DFT results

1. wurtzite GaN, vacant N site complexed with Sc at the Ga position (VN–ScGa), charge +2, spin 1/2, about Cs symmetry, nucleus: Sc with 3 N at 2.02 to 2.05 Å, part of the defect and with the most spin: r2SCAN on HSE06 geometries (remark: transition-metal guests' couplings missed their lab check) ⁴⁵Sc isotropic hfc constant 176 MHz, axial ⁴⁵Sc HFC parameter b (A$_∥$ = A$_{iso}$ + 2b) 18.5 MHz
2. 4H-SiC, Sc at the Si position complexed with Mg at the Si position (ScSi–MgSi), 4H polytype, charge +1, spin 2, on the hexagonal site of Si and the quasi-cubic site of Si, about Cs symmetry, nucleus: Sc with 5 C at 2.09 to 2.87 Å, part of the defect, 2.16 Å from the atom with the most spin: DD-PBE0 on HSE06 geometries (remark: transition-metal guests' couplings missed their lab check; the ground state is unsure) ⁴⁵Sc isotropic hfc constant 17.6 MHz, axial ⁴⁵Sc HFC parameter b (A$_∥$ = A$_{iso}$ + 2b) 7.60 MHz
3. wurtzite AlN (P6$_3$mc), N self-interstitial complexed with Sc at the Al position (N$_{i}$–Sc$_{Al}$), charge +1, spin 1, about Cs symmetry, nucleus: Sc with 6 N at 2.02 to 2.55 Å, part of the defect, 2.14 Å from the atom with the most spin: HSE06 hybrid DFT (remark: transition-metal guests' couplings missed their lab check) ⁴⁵Sc isotropic hfc constant -1.48 MHz, axial ⁴⁵Sc HFC parameter b (A$_∥$ = A$_{iso}$ + 2b) 2.87 MHz
4. monoclinic HfO$_2$ (P2$_1$/c), W at the Hf position complexed with Sc at the Hf position (WHf–ScHf), charge -1, spin 1, about C1 symmetry, nucleus: Sc with 7 O at 2.07 to 2.35 Å, part of the defect, 3.25 Å from the atom with the most spin: HSE06 hybrid DFT (remark: transition-metal guests' couplings missed their lab check) ⁴⁵Sc isotropic hfc constant 3.61 MHz, axial ⁴⁵Sc HFC parameter b (A$_∥$ = A$_{iso}$ + 2b) 0.60 MHz
5. hafnon (HfSiO$_4$), Sc at the Hf position (ScHf), charge +1, spin 1, about C1 symmetry, nucleus: Sc with 8 O at 2.05 to 2.77 Å, part of the defect, 2.29 Å from the atom with the most spin: DD-PBE0 on HSE06 geometries (remark: transition-metal guests' couplings missed their lab check; a lower, rearranged state exists) ⁴⁵Sc isotropic hfc constant -7.91 MHz, axial ⁴⁵Sc HFC parameter b (A$_∥$ = A$_{iso}$ + 2b) -0.40 MHz
6. MgO (Fm$\bar{3}$m), vacant Mg site complexed with Sc at the Mg position (VMg–ScMg), charge +1, spin 1, about C2v symmetry, nucleus: Sc with 6 O at 2.04 to 2.18 Å, part of the defect, 4.6 Å from the atom with the most spin: r2SCAN on HSE06 geometries (remark: transition-metal guests' couplings missed their lab check; HSE06, which gave the structure, may spread the hole too far) ⁴⁵Sc isotropic hfc constant -0.14 MHz, axial ⁴⁵Sc HFC parameter b (A$_∥$ = A$_{iso}$ + 2b) 0.15 MHz
7. baddeleyite (ZrO$_2$), Sc at the Zr position complexed with N at the O position (ScZr–NO), charge -1, spin 1/2, on the O site with 4 Zr at a mean 2.21 Å, about C1 symmetry, nucleus: Sc with 6 O at 2.03 to 2.26 Å and 1 N at 2.56 Å, part of the defect, 2.56 Å from the atom with the most spin: HSE06 hybrid DFT (remark: transition-metal guests' couplings missed their lab check; this charge is never the stable one) ⁴⁵Sc isotropic hfc constant -1.49 MHz, axial ⁴⁵Sc HFC parameter b (A$_∥$ = A$_{iso}$ + 2b) 5.50 MHz
8. HfZrO4 (Pc), La on Zr's site next to Sc on Hf's site, polar orthorhombic phase, Hf and Zr in alternate (001) planes, charge -1, spin 1/2, about C1 symmetry, nucleus: Sc with 7 O at 2.03 to 2.40 Å, part of the defect, 2.09 Å from the atom with the most spin: DD-PBE0 on HSE06 geometries (remark: transition-metal guests' couplings missed their lab check; this charge is never the stable one) ⁴⁵Sc isotropic hfc constant -15.4 MHz, axial ⁴⁵Sc HFC parameter b (A$_∥$ = A$_{iso}$ + 2b) 1.13 MHz